Crystal; Symmetry; System; Functional; Remark; Defect formation energy [eV]
MnTl2SiSe4; #121; neutral Tl-on-Si antisite (Tl_Si), 32-atom cell, from the pure elements; DFT (LDA); "not the ground state; doubtful: it includes the strain energy of another functional's geometry"; 1.32
Al3Cu2Sr; #63; neutral Sr-site vacancy (V_Sr), 24-atom cell, from the pure elements; r²SCAN+SOC; doubtful: it includes the strain energy of another functional's geometry; 2.31